Computed values

Co₂RhGa₃ in P4/mmm by r2SCAN meta-GGA => elastic shear modulus 91.9 GPa, elastic modulus (E) 238 GPa, Poisson ratio (ν) 0.30, ρ 9.68 g/cc, bulk modulus under hydrostatic loading 194 GPa, universal anisotropy index A^U 0.24
LaRhSi₂ in R3̄m by r2SCAN meta-GGA => elastic shear modulus 40.9 GPa, elastic modulus (E) 111 GPa, Poisson ratio (ν) 0.35, ρ 6.38 g/cc, bulk modulus under hydrostatic loading 119 GPa, universal anisotropy index A^U 5.8
MnP2O6 in C2/c by r²SCAN+U => elastic shear modulus 29.5 GPa, elastic modulus (E) 75.5 GPa, Poisson ratio (ν) 0.28, ρ 3.09 g/cc, bulk modulus under hydrostatic loading 54.8 GPa, universal anisotropy index A^U 0.97 [experimental value: MnP2O6 (amorphous): density = 2.92 g/cm³ (melt-quenched glass)]
silver hexafluorotantalate in R3̄ by r2SCAN meta-GGA => elastic shear modulus 5.3 GPa, elastic modulus (E) 13.6 GPa, Poisson ratio (ν) 0.29, ρ 5.16 g/cc, bulk modulus under hydrostatic loading 10.5 GPa, universal anisotropy index A^U 9.4
stannic fluoride in I4/mmm by r²SCAN+rVV10 => elastic shear modulus 44.7 GPa, elastic modulus (E) 108 GPa, Poisson ratio (ν) 0.21, ρ 5.11 g/cc, bulk modulus under hydrostatic loading 45.4 GPa, universal anisotropy index A^U 5.7 [experimental value: density = 4.78 g/cm³ (tetragonal, 298 K)]
ErB₂C₂ in P4/mbm by r2SCAN meta-GGA => elastic shear modulus 135 GPa, elastic modulus (E) 327 GPa, Poisson ratio (ν) 0.22, ρ 7.14 g/cc, bulk modulus under hydrostatic loading 168 GPa, universal anisotropy index A^U 0.99
TiTaTe₄ in P2/m by r²SCAN+rVV10 => elastic shear modulus 23.1 GPa, elastic modulus (E) 56.0 GPa, Poisson ratio (ν) 0.22, ρ 7.46 g/cc, bulk modulus under hydrostatic loading 29.1 GPa, universal anisotropy index A^U 1.6
RhPd₄ in R3̄m by r2SCAN meta-GGA => elastic shear modulus 71.5 GPa, elastic modulus (E) 190 GPa, Poisson ratio (ν) 0.33, ρ 11.9 g/cc, bulk modulus under hydrostatic loading 190 GPa, universal anisotropy index A^U 1.1
Sr₂Ag₃Sn₂ in C2/m by r2SCAN meta-GGA => elastic shear modulus 24.7 GPa, elastic modulus (E) 62.2 GPa, Poisson ratio (ν) 0.26, ρ 6.66 g/cc, bulk modulus under hydrostatic loading 43.0 GPa, universal anisotropy index A^U 0.19
Mn3NbO8 in Cc by r²SCAN+U => elastic shear modulus 63.0 GPa, elastic modulus (E) 162 GPa, Poisson ratio (ν) 0.29, ρ 4.77 g/cc, bulk modulus under hydrostatic loading 127 GPa, universal anisotropy index A^U 0.32
Mg₄Ag₂Al in R3̄m by r2SCAN meta-GGA => elastic shear modulus 16.1 GPa, elastic modulus (E) 43.9 GPa, Poisson ratio (ν) 0.37, ρ 4.06 g/cc, bulk modulus under hydrostatic loading 53.3 GPa, universal anisotropy index A^U 6.7
Ti4AuInC2 in P-6m2 by r2SCAN meta-GGA => elastic shear modulus 81.8 GPa, elastic modulus (E) 208 GPa, Poisson ratio (ν) 0.27, ρ 7.59 g/cc, bulk modulus under hydrostatic loading 152 GPa, universal anisotropy index A^U 0.28
Cs₂H₂P₂O₇ in C2/c by r2SCAN meta-GGA => elastic shear modulus 9.9 GPa, elastic modulus (E) 26.2 GPa, Poisson ratio (ν) 0.32, ρ 3.54 g/cc, bulk modulus under hydrostatic loading 23.9 GPa, universal anisotropy index A^U 1.1
LaY₂Mg₃Pt₃ in Amm2 by r2SCAN meta-GGA => elastic shear modulus 27.2 GPa, elastic modulus (E) 73.8 GPa, Poisson ratio (ν) 0.35, ρ 8.19 g/cc, bulk modulus under hydrostatic loading 84.7 GPa, universal anisotropy index A^U 0.26
ZrTi2H4 in Fd-3m by r2SCAN meta-GGA => elastic shear modulus 73.8 GPa, elastic modulus (E) 188 GPa, Poisson ratio (ν) 0.27, ρ 4.73 g/cc, bulk modulus under hydrostatic loading 138 GPa, universal anisotropy index A^U 0.01
Ag2GaBO4 in I-4 by r2SCAN meta-GGA => elastic shear modulus 33.7 GPa, elastic modulus (E) 94.1 GPa, Poisson ratio (ν) 0.40, ρ 6.65 g/cc, bulk modulus under hydrostatic loading 151 GPa, universal anisotropy index A^U 0.34
La₂Pd₂Zn₁₅ in R3̄m by r2SCAN meta-GGA => elastic shear modulus 44.8 GPa, elastic modulus (E) 115 GPa, Poisson ratio (ν) 0.29, ρ 7.87 g/cc, bulk modulus under hydrostatic loading 91.5 GPa, universal anisotropy index A^U 0.12
Sc₄Ni₂Cu in R3̄m by r2SCAN meta-GGA => elastic shear modulus 28.5 GPa, elastic modulus (E) 77.3 GPa, Poisson ratio (ν) 0.36, ρ 4.82 g/cc, bulk modulus under hydrostatic loading 89.0 GPa, universal anisotropy index A^U 1.3
Ba2Ca2Bi2S in I4/mmm by r²SCAN+rVV10 => elastic shear modulus 24.7 GPa, elastic modulus (E) 60.5 GPa, Poisson ratio (ν) 0.22, ρ 5.31 g/cc, bulk modulus under hydrostatic loading 36.5 GPa, universal anisotropy index A^U 0.70
Pt₃Se₄ in Fd3̄m by r2SCAN meta-GGA => elastic shear modulus 32.0 GPa, elastic modulus (E) 88.0 GPa, Poisson ratio (ν) 0.38, ρ 10.3 g/cc, bulk modulus under hydrostatic loading 118 GPa, universal anisotropy index A^U 0.01
Sc₅Hf in Amm2 by r2SCAN meta-GGA => elastic shear modulus 38.1 GPa, elastic modulus (E) 95.3 GPa, Poisson ratio (ν) 0.25, ρ 4.59 g/cc, bulk modulus under hydrostatic loading 63.8 GPa, universal anisotropy index A^U 0.03
Y₄PtSe₂S in P2/m by r2SCAN meta-GGA => elastic shear modulus 41.2 GPa, elastic modulus (E) 105 GPa, Poisson ratio (ν) 0.27, ρ 6.47 g/cc, bulk modulus under hydrostatic loading 75.2 GPa, universal anisotropy index A^U 0.66
Ca₃Zn₃Al₈ in Immm by r2SCAN meta-GGA => elastic shear modulus 38.6 GPa, elastic modulus (E) 95.6 GPa, Poisson ratio (ν) 0.24, ρ 3.23 g/cc, bulk modulus under hydrostatic loading 60.8 GPa, universal anisotropy index A^U 0.49
SrBi2 in P21/m by r²SCAN+rVV10 => elastic shear modulus 19.6 GPa, elastic modulus (E) 49.0 GPa, Poisson ratio (ν) 0.25, ρ 8.28 g/cc, bulk modulus under hydrostatic loading 31.8 GPa, universal anisotropy index A^U 0.43